Simulation summary

With harmonic transition-state theory on optB88-vdW//rev-vdW-DF2, we obtain for the reaction CH<sub>2</sub>CCHC* + O* → CHCCHC* + OH* on the Ru(0001) surface (remark: the same calculation in rev-vdW-DF2 missed its lab check on barriers) a base-10 logarithm of the per-site forward rate constant in s⁻¹ at 200 °C and unit coverages of -2.8, a base-10 logarithm of the per-site forward rate constant in s⁻¹ at 300 °C and unit coverages of 0.0, a base-10 logarithm of the per-site forward rate constant in s⁻¹ at 400 °C and unit coverages of 2.0 and a log10 of the reverse rate constant in s⁻¹ at 300 °C, per site at unit coverages of 3.8.
With harmonic transition-state theory on optB88-vdW//rev-vdW-DF2, we obtain for the decomposition step of surface-bound cyclic CH<sub>2</sub>CH<sub>2</sub>CH<sub>2</sub>CH<sub>2</sub>CH to cyclic CH<sub>2</sub>CH<sub>2</sub>CH<sub>2</sub>CHCH plus adsorbed H on Al/Ni-terminated NiAl(110) (remark: the same calculation in rev-vdW-DF2 missed its lab check on barriers) a log10(k<sub>f</sub>/s⁻¹) at 200 °C of 6.2, a log10(k<sub>f</sub>/s⁻¹) at 300 °C of 7.3, a log10(k<sub>f</sub>/s⁻¹) at 400 °C of 8.2 and a log10 of the reverse rate constant in s⁻¹ at 300 °C, per site at unit coverages of 5.3.
Calculations on the reaction CH2CH* → CH2* + CH* on Si/Ti-terminated C54-TiSi2(131) (axes a < b < c) with harmonic transition-state theory on optB88-vdW//rev-vdW-DF2 (remark: the same calculation in rev-vdW-DF2 missed its lab check on barriers) yield a log10(k<sub>f</sub>/s⁻¹) at 200 °C of 0.2, a log10(k<sub>f</sub>/s⁻¹) at 300 °C of 2.4, a log10(k<sub>f</sub>/s⁻¹) at 400 °C of 4.0 and a log10 of the reverse rate constant in s⁻¹ at 300 °C, per site at unit coverages of 0.6.
Calculations on the reaction cyclo[C(CHCH2)CHCH(O)CHCHCH]* + O* → cyclo[C(CCH2)CHCH(O)CHCHCH]* + OH* on Mo(111) with harmonic transition-state theory on RPBE//rev-vdW-DF2 yield a base-10 logarithm of the per-site forward rate constant in s⁻¹ at 200 °C and unit coverages of 3.8, a base-10 logarithm of the per-site forward rate constant in s⁻¹ at 300 °C and unit coverages of 5.4, a base-10 logarithm of the per-site forward rate constant in s⁻¹ at 400 °C and unit coverages of 6.5 and a log10 of the reverse rate constant in s⁻¹ at 300 °C, per site at unit coverages of 9.5.
With harmonic transition-state theory on rev-vdW-DF2, we obtain for the reaction Rh(cod)(Cp)* + O* → Rh(cyclo[CCH2CH2CHCHCH2CH2CH])(Cp)* + OH* on Rh(211) (cod: 1,5-cyclooctadiene) (remark: this method missed its lab check on barriers) a base-10 logarithm of the per-site forward rate constant in s⁻¹ at 200 °C and unit coverages of 7.4, a base-10 logarithm of the per-site forward rate constant in s⁻¹ at 300 °C and unit coverages of 8.3, a base-10 logarithm of the per-site forward rate constant in s⁻¹ at 400 °C and unit coverages of 8.9 and a log10 of the reverse rate constant in s⁻¹ at 300 °C, per site at unit coverages of -6.7.
Calculations on C<sub>2</sub>H<sub>6</sub>(a) → C<sub>2</sub>H<sub>5</sub>(a) + H(a) on the Ir(211) facet with harmonic transition-state theory on r²SCAN+rVV10//rev-vdW-DF2 (remark: the same calculation in rev-vdW-DF2 missed its lab check on barriers) yield a log10(k<sub>f</sub>/s⁻¹) at 200 °C of 10.8, a log10(k<sub>f</sub>/s⁻¹) at 300 °C of 11.0, a log10(k<sub>f</sub>/s⁻¹) at 400 °C of 11.3, a log10 of the reverse rate constant in s⁻¹ at 300 °C, per site at unit coverages of 2.8 and a log10 of the probability of reaction per surface impingement from the gas at 300 °C of 0.0.
With harmonic transition-state theory on r²SCAN+rVV10//rev-vdW-DF2, we obtain for the reaction MoOCl3* → MoCl3* + O* on Si-terminated hexagonal MoSi2(10-11) (remark: the same calculation in rev-vdW-DF2 missed its lab check on barriers; the surface itself rearranges) a log10(k<sub>f</sub>/s⁻¹) at 200 °C of 6.0, a log10(k<sub>f</sub>/s⁻¹) at 300 °C of 7.1, a log10(k<sub>f</sub>/s⁻¹) at 400 °C of 7.9, a log10 of the reverse rate constant in s⁻¹ at 300 °C, per site at unit coverages of 5.1 and a log10 of the probability of reaction per surface impingement from the gas at 300 °C of 0.0.
Calculations on Al(CH<sub>3</sub>CH(CH<sub>2</sub>)CH<sub>3</sub>)3* + ScBr<sub>3</sub>* → Al(CH<sub>3</sub>CH(CH<sub>2</sub>)CH<sub>3</sub>)3Br* + ScBr<sub>2</sub>* on the Al/Sc-terminated Al<sub>3</sub>Sc(111) surface with harmonic transition-state theory on rev-vdW-DF2 (remark: this method missed its lab check on barriers; no saddle was found on the path) yield a base-10 logarithm of the per-site forward rate constant in s⁻¹ at 200 °C and unit coverages of 0.9, a base-10 logarithm of the per-site forward rate constant in s⁻¹ at 300 °C and unit coverages of 3.3, a base-10 logarithm of the per-site forward rate constant in s⁻¹ at 400 °C and unit coverages of 5.0 and a log10 of the reverse rate constant in s⁻¹ at 300 °C, per site at unit coverages of 12.1.